First-principles data

1. a-InGaZnO4 with interstitial H, charge -1, as a hydroxyl whose O is bonded to Zn at 2.02 Å, Zn at 2.06 Å, In at 2.22 Å, with the next O 1.95 Å from H: r2SCAN (remark: a learned potential made the glass; this method's wavenumbers just missed their lab check) harmonic O-H stretch wavenumber 3559 cm-1, O-H bond length 0.973 Å, Bader charge of H 0.59 e